First-principles data

| Crystal | Case | Method | Remark | Result |
|---|---|---|---|---|
| c-BN:Be (F-43m) with Be_B on 6.25% of B sites, 5.3×10²¹ cm⁻³ | periodic array of neutral dopants, at the undoped r2SCAN lattice, no spin-orbit coupling | HSE06 on r2SCAN geometries | not checked against measurements | Ω_cell × rms hole–dopant matrix element M_kk′ for k and k′ 1.23 Å⁻¹ apart at 0.47 eV from the band edge 40 eV Å³ |
| bulk ZnSe (F-43m) in which 3.12% of the zinc sites are occupied by lithium (impurity density 6.9×10²⁰ cm⁻³) | periodic array of neutral dopants, at the undoped r2SCAN lattice, no spin-orbit coupling | TASK on r2SCAN geometries | not checked against measurements | Ω_cell × rms hole–dopant matrix element M_kk′ for k and k′ 0.55 Å⁻¹ apart at 0.19 eV from the band edge 4 eV Å³ |
| Sb-doped 2H-MoS2 (P63/mmc) with 1% of S sites substituted (3.7×10²⁰ cm⁻³) | bulk layered crystal, periodic array of neutral dopants, at the undoped r2SCAN+rVV10 lattice, no spin-orbit coupling | LAK on r2SCAN+rVV10 geometries | not checked against measurements | Ω_cell × rms hole–dopant matrix element M_kk′ for k and k′ 0.46 Å⁻¹ apart at 0.31 eV from the band edge 77 eV Å³ |
| BP (F-43m) with Ge on 3.12% of the P sites (1.3×10²¹ cm⁻³) | periodic array of neutral dopants, at the undoped r2SCAN lattice, no spin-orbit coupling | LAK on r2SCAN geometries | not checked against measurements | Ω_cell × rms hole–dopant matrix element M_kk′ for k and k′ 0.69 Å⁻¹ apart at 0.43 eV from the band edge 79 eV Å³ |
| 4H-SiC (P63mc) with a substitutional Cd concentration of 1.3×10²¹/cm³ (2.78% of C lattice sites) | periodic array of neutral dopants, site beside 4 Si (hexagonal), at the undoped r2SCAN lattice, site symmetry 3m, no spin-orbit coupling | LAK on r2SCAN geometries | not checked against measurements; another form is close in energy, and other methods may prefer it | Ω_cell × rms hole–dopant matrix element M_kk′ for k and k′ 0.79 Å⁻¹ apart at 0.27 eV from the band edge 67 eV Å³ |
| GaAlAs2:Cd (P-4m2, [Cd] = 6.8×10²⁰ cm⁻³, 6.25% of Ga sites) | ordered alloy, periodic array of neutral dopants, at the undoped r2SCAN lattice, no spin-orbit coupling | LAK on r2SCAN geometries | not checked against measurements | Ω_cell × rms hole–dopant matrix element M_kk′ for k and k′ 0.55 Å⁻¹ apart at 0.21 eV from the band edge 17 eV Å³ |
| bulk InSb (F-43m) in which 1.56% of the indium sites are occupied by magnesium (impurity density 2.3×10²⁰ cm⁻³) | periodic array of neutral dopants, at the undoped r2SCAN+rVV10 lattice, no spin-orbit coupling | TASK on r2SCAN geometries | not checked against measurements | Ω_cell × rms hole–dopant matrix element M_kk′ for k and k′ 0.42 Å⁻¹ apart at 0.18 eV from the band edge 25 eV Å³ |